Calculated properties

formula  symmetry  functional  magnetisation with spins free to turn [T]  net moment per magnetic atom with spins free to turn [μB]
FeIrO3  P63/mmc  r2SCAN meta-GGA  0.00  0.00